Computed values

scalar-relativistic PBE0 run on an isolated pair of neutral Rb and Nb atoms, lowest electronic state found, relative to the separate atoms (remark: not checked against measurements) finished: interaction energy at a separation of 2.2 Å = 1.525 eV, interaction energy at a separation of 2.4 Å = 0.431 eV, interaction energy at a separation of 2.6 Å = -0.095 eV, interaction energy at a separation of 2.8 Å = -0.345 eV
scalar-relativistic ωB97M-V run on two-atom system of uncharged Zr and Cd in free space, lowest electronic state found, relative to the separate atoms (remark: not checked against measurements) finished: interaction energy at a separation of 1.3 Å = 62.08 eV, interaction energy at a separation of 1.4 Å = 42.35 eV, interaction energy at a separation of 1.5 Å = 29.25 eV, interaction energy at a separation of 1.6 Å = 20.46 eV, interaction energy at a separation of 1.8 Å = 9.976 eV, interaction energy at a separation of 2 Å = 4.801 eV
scalar-relativistic PBE0 run on two-atom system of uncharged Ru and Au in free space, lowest electronic state found, relative to the separate atoms (remark: not checked against measurements) finished: interaction energy at a separation of 1.5 Å = 26.55 eV, interaction energy at a separation of 1.6 Å = 16.60 eV, interaction energy at a separation of 1.8 Å = 5.788 eV, interaction energy at a separation of 2 Å = 0.793 eV, interaction energy at a separation of 2.2 Å = -1.288 eV, interaction energy at a separation of 2.4 Å = -1.974 eV
scalar-relativistic PBE0 run on two-atom system of uncharged Fe and Kr in free space, lowest electronic state found, relative to the separate atoms (remark: not checked against measurements) finished: interaction energy at a separation of 1.2 Å = 47.46 eV, interaction energy at a separation of 1.3 Å = 31.32 eV, interaction energy at a separation of 1.4 Å = 20.88 eV, interaction energy at a separation of 1.5 Å = 14.05 eV, interaction energy at a separation of 1.6 Å = 9.597 eV, interaction energy at a separation of 1.8 Å = 4.505 eV
scalar-relativistic Hartree-Fock run on two-atom system of uncharged Kr and Pb in free space, lowest electronic state found, relative to the separate atoms (remark: not checked against measurements; lacks spin-orbit coupling, which matters here) finished: interaction energy at a separation of 3 Å = 0.280 eV, interaction energy at a separation of 3.25 Å = 0.118 eV
scalar-relativistic LDA run on two-atom system of uncharged Ca and I in free space, lowest electronic state found, relative to the separate atoms (remark: not checked against measurements) finished: interaction energy at a separation of 1.2 Å = 85.73 eV, interaction energy at a separation of 1.3 Å = 59.13 eV, interaction energy at a separation of 1.4 Å = 41.34 eV, interaction energy at a separation of 1.5 Å = 28.61 eV, interaction energy at a separation of 1.6 Å = 19.48 eV, interaction energy at a separation of 1.8 Å = 7.879 eV
scalar-relativistic LDA run on an isolated pair of neutral S and Nb atoms, lowest electronic state found, relative to the separate atoms (remark: not checked against measurements) finished: interaction energy at a separation of 1.8 Å = -4.730 eV, interaction energy at a separation of 2 Å = -6.573 eV
scalar-relativistic CCSD(T) run on two-atom system of uncharged Li and Kr in free space, lowest electronic state found, relative to the separate atoms (remark: not checked against measurements) finished: interaction energy at a separation of 2.4 Å = 0.265 eV, interaction energy at a separation of 2.6 Å = 0.179 eV, interaction energy at a separation of 2.8 Å = 0.131 eV, interaction energy at a separation of 3 Å = 0.099 eV, interaction energy at a separation of 3.25 Å = 0.067 eV
scalar-relativistic ωB97M-V run on an isolated pair of neutral Rb and Os atoms, lowest electronic state found, relative to the separate atoms (remark: not checked against measurements) finished: interaction energy at a separation of 0.8 Å = 595.8 eV, interaction energy at a separation of 0.9 Å = 367.3 eV, interaction energy at a separation of 1 Å = 229.6 eV
scalar-relativistic PBE0 run on two-atom system of uncharged S and In in free space, lowest electronic state found, relative to the separate atoms (remark: not checked against measurements) finished: interaction energy at a separation of 0.7 Å = 508.9 eV, interaction energy at a separation of 0.8 Å = 304.0 eV, interaction energy at a separation of 0.9 Å = 185.9 eV, interaction energy at a separation of 1 Å = 117.6 eV, interaction energy at a separation of 1.1 Å = 76.32 eV, interaction energy at a separation of 1.2 Å = 50.08 eV
scalar-relativistic r²SCAN run on two-atom system of uncharged Ag and Pb in free space, lowest electronic state found, relative to the separate atoms (remark: not checked against measurements) finished: interaction energy at a separation of 0.9 Å = 514.6 eV, interaction energy at a separation of 1 Å = 327.5 eV, interaction energy at a separation of 1.1 Å = 213.1 eV
scalar-relativistic PBE0 run on two-atom system of uncharged Br and Xe in free space, lowest electronic state found, relative to the separate atoms (remark: not checked against measurements) finished: interaction energy at a separation of 2.2 Å = 3.046 eV, interaction energy at a separation of 2.4 Å = 1.276 eV, interaction energy at a separation of 2.6 Å = 0.441 eV, interaction energy at a separation of 2.8 Å = 0.082 eV, interaction energy at a separation of 3 Å = -0.049 eV
scalar-relativistic PBE0 run on an isolated pair of neutral V and W atoms, lowest electronic state found, relative to the separate atoms (remark: not checked against measurements) finished: interaction energy at a separation of 0.3 Å = 9471.8 eV, interaction energy at a separation of 0.35 Å = 6312.0 eV, interaction energy at a separation of 0.4 Å = 4297.9 eV, interaction energy at a separation of 0.45 Å = 2992.9 eV, interaction energy at a separation of 0.5 Å = 2138.5 eV, interaction energy at a separation of 0.6 Å = 1160.6 eV
scalar-relativistic ωB97M-V run on two-atom system of uncharged Cl and Tc in free space, lowest electronic state found, relative to the separate atoms (remark: not checked against measurements) finished: interaction energy at a separation of 1.2 Å = 43.77 eV, interaction energy at a separation of 1.3 Å = 27.34 eV, interaction energy at a separation of 1.4 Å = 16.75 eV, interaction energy at a separation of 1.5 Å = 9.638 eV, interaction energy at a separation of 1.6 Å = 4.461 eV, interaction energy at a separation of 1.8 Å = -1.028 eV
scalar-relativistic Hartree-Fock run on two-atom system of uncharged Cl and Ge in free space, lowest electronic state found, relative to the separate atoms (remark: not checked against measurements) finished: interaction energy at a separation of 1.8 Å = -0.787 eV, interaction energy at a separation of 2 Å = -2.388 eV
scalar-relativistic PBE0 run on two-atom system of uncharged Na and Ga in free space, lowest electronic state found, relative to the separate atoms (remark: not checked against measurements) finished: interaction energy at a separation of 1 Å = 54.80 eV, interaction energy at a separation of 1.1 Å = 34.96 eV, interaction energy at a separation of 1.2 Å = 23.12 eV, interaction energy at a separation of 1.3 Å = 15.80 eV, interaction energy at a separation of 1.4 Å = 11.10 eV, interaction energy at a separation of 1.5 Å = 7.936 eV